Computed values

[r²SCAN molecular dynamics] α-cristobalite SiO2(101) with 4.9 OCH3 per nm², recoil ejection of CH3 from the surface, 1.63 nm² cell, 0 K, one simulation of a 6.186 eV kick along the outward normal to the whole CH₃ unit, which is anchored by 1 C-O bond and whose C sits 1.02 Å below the top atom: force pulling the CH3 back (at 6.09 fs) = 4.03 eV/Å, force pulling the CH3 back (at 13.88 fs) = 3.58 eV/Å, force pulling the CH3 back (at 23.36 fs) = 2.66 eV/Å, force pulling the CH3 back (at 38.75 fs) = 1.09 eV/Å, force pulling the CH3 back (at 65.75 fs) = 0.31 eV/Å, force pulling the CH3 back (at 109.25 fs) = 0.04 eV/Å